Calculated properties

MgGa₂Al₄SiN₈ [Pm]
functional: r²SCAN+rVV10
total magnetic moment per atom: 0.00 μ_B/atom

CrZrSbO₆ [P3̄1c], (101̄2) face
functional: r²SCAN+U
E_vac − E_VBM: 6.00 eV

Zr2TiN4 [Pnma]
functional: HSE
E_f: -1.60 eV/atom

Li₃PbBi₃Te₇ [R3], temperature: 600, bands: hse06, carriers: electrons, doping: 19
functional: perturbation theory (r²SCAN)
high-frequency dielectric constant used as input to AMSET: 18.0

MgPdAs [I4/mmm], (112) face
functional: r²SCAN
surface energy: 0.46 J m-2

Ga₄SnSb₂Se [I4̄2m]
functional: r²SCAN+rVV10
theoretical density: 5.44 g/cm^3
E_hull (compound itself excluded from the hull): 47 meV per atom
cohesive energy per atom: 3.21 eV/atom

ZrRuPo [F4̄3m]
functional: r²SCAN
cell volume per atom: 22.1 Å³ per atom

Nb₂MoO₈ [Cmm2]
functional: r²SCAN
electronic part of the relative permittivity at the r²SCAN level: 6.36

KVS₂ [R3̄m]
functional: r²SCAN
E_f: -1.32 eV/atom

LiIn2S4 [Fd-3m], (110) surface
functional: r²SCAN+rVV10
workfunction: 6.21 eV

Zn4TeSe3 [P-43m], (110) surface
functional: r²SCAN+rVV10
surface energy: 0.50 J m-2

Mg2AlB4O [R-3m]
functional: r²SCAN
cell volume per atom: 9.3 Å³ per atom

ZnSi₄C₃N₂ [Cmc2₁]
functional: HISS
theoretical electronic band gap at the HISS level: 4.19 eV
theoretical smallest vertical gap relative to the band gap Eg, both from HISS: 0.69 eV

Cd₂Ge₃TeS₅ [Cc]
functional: r²SCAN
theoretical density: 4.12 g/cm^3
E_hull (compound itself excluded from the hull): 93 meV per atom
cohesive energy per atom: 3.17 eV/atom

CuSi2 [Fm-3m]
functional: r²SCAN, from the Fermi surface
⟨ħω_p⟩: 8.85 eV

Be2Mn2Al3Rh5Se16 [P2/m]
functional: r²SCAN
E_f: -0.70 eV/atom